With vdW-DF2, we obtain for tetragonal Sn4Ir (space group P4/nbm) an E_form of 0.0 eV atom⁻¹.

With r²SCAN, we obtain for a chlorine substitutional on oxygen (next to 2 Ru) in layered perovskite distrontium ruthenate (12.5% Cl) a unit cell dimension c of 12.82 Å, a mean dopant-site bond length (CN = 2) of 2.320 Å and a change in average atomic volume of 11.48 %.

Calculations on the (001) surface of KSbF6 (space group Fm-3m) (9.0 Å film) with GGA-PBEsol yield an electron affinity χ of 4.3 eV.

With r²SCAN+D3(BJ)-ATM, we obtain for a neutral O interstitial in Hf5S2Se6Te2 (space group P3m1) (45-atom cell, from the pure elements) (remark: doubtful: it includes the strain energy of another functional's geometry) an E_form of -2.3 eV.